{"formula": "trigonal CuAlF₆", "sg": "P-3", "case": "-1.6% isotropic strain within the (0001) plane", "xc": "MACE-MPA-0+D3(BJ) (machine-learned potential)", "strain energy per atom [meV per atom]": 1.165, "mean in-plane stress σ_∥ (positive = tensile) [GPa]": -1.053}
{"formula": "trigonal Sn₃Se₄Te₂", "sg": "P3m1", "xc": "LDA", "remark": "doubtful: it includes the strain energy of another functional's geometry", "formation enthalpy [eV atom⁻¹]": -0.08}
{"formula": "cubic ZrCuF₆", "sg": "Fm-3m", "case": "same cell size and shape as ZrAuF₆", "xc": "PBEsol", "remark": "doubtful: the average over energy may be far from the value at the Fermi level itself, and can even change the other way", "density of electronic states g(E) within roughly 0.2 eV on either side of the Fermi level [states/eV per atom]": 0.546}
{"formula": "Fe3AlB4", "sg": "Pmmm", "xc": "PBEsol", "total magnetic moment per atom [μB per atom]": 0.42}